Formula  Case  Functional  Remark  Result
cleavage of the Si-Si linkage in the Si:C cluster model SiF$_3$-SiH$_2$CH$_3$ by aqueous HF$_2$⁻  3 further explicit waters, etchant at 1 mol/L, associative path  ωB97M-V/SMD//B3LYP-D4  this method missed its lab check  ΔE‡_el (separated reactants → TS1, Si-F bond formation) -38.9 kJ mol⁻¹; electronic energy of formation of the first intermediate (adduct) from the isolated reactants -73.2 kJ mol⁻¹; ΔE$_{TS2}$ vs. isolated reactants, Si-F formation + H transfer -52.3 kJ mol⁻¹; E$_{el}$(INT2, adduct) − E$_{el}$(separated reactants) -67.9 kJ mol⁻¹; electronic energy of the third transition state relative to the separated reactants (Si-Si breaks and 2 H transfers) 8.2 kJ/mol; electronic energy of the post-reaction complex with respect to the separated reactants -223.8 kJ mol⁻¹
oxidation of the Si–Si bond in the silicon cluster model Si(SiH$_3$)$_3$-SiH$_3$ by ClO⁻ in aqueous solution  3 further explicit waters, etchant at 1 mol/L, multistep oxidation  ωB97M-V/SMD//B3LYP-D4  this method missed its lab check; no saddle was found, so a constrained structure stands in for it  ΔE‡_el (separated reactants → TS1, Si-O bond formation) -30.5 kJ mol⁻¹
Si–N bond-breaking reaction between HF and SiF$_3$-N(SiH$_3$)$_2$ (silicon nitride in the cluster approximation) under aqueous conditions  6 further explicit waters, etchant at 1 mol/L, associative path  ωB97M-V/SMD//B3LYP-D4  this method missed its lab check; no saddle was found, so a constrained structure stands in for it  relative electronic energy of TS1 (Si–F formation and H transfer, separated reactants set to zero) -26.7 kJ mol⁻¹
aqueous-phase Si–P bond scission in the cluster model SiF$_3$–PH$_2$ of P-doped Si, etchant HF$_2$⁻  3 further explicit waters, etchant at 1 mol/L, associative path  ωB97M-V/SMD//B3LYP-D4  this method missed its lab check; no saddle was found, so a constrained structure stands in for it  ΔE‡_el (separated reactants → TS1, Si-F bond formation) -20.3 kJ mol⁻¹
the aqueous cleavage of the In-O bond of In(OH)F(H2O)-OIn(OH)2(H2O) (a cluster model of In2O3) by HF2⁻  3 further explicit waters, etchant at 1 mol/L, a path on which the metal first binds the new group  ωB97M-V/SMD//B3LYP-D4  this method missed its lab check; includes the metal's uptake of water; the metal may hold too few waters; forms with a further bridge, which can be much lower, were left out  ΔE‡_el (separated reactants → TS1, In-F bond formation) -125.2 kJ mol⁻¹; electronic energy of the 1st intermediate (target bond intact, non-water ligand added to the metal) minus the sum of the electronic energies of the isolated reactants -176.7 kJ mol⁻¹; electronic energy of TS2 (In–F bond formation) relative to separated reactants -128.8 kJ mol⁻¹; ΔE$_{elec}$ (separated reactants → Int2, bond intact, new metal-bound group other than H2O) -172.9 kJ mol⁻¹; E$_{elec}$(TS3, In–O cleavage) − ΣE_elec(isolated reactants) -116.8 kJ mol⁻¹